compound & space group & theory & η_OER [V] & ΔG_O* − ΔG_OH* [eV] & Gibbs free energy of OH adsorption [eV] & unsigned offset of the step free energy ΔG(OH → O) from 1.6 eV [eV] \\
\hline
O6RuSr2Y & P21/c & r2SCAN meta-GGA & 0.62 & 1.52 & 0.38 & 0.08 \\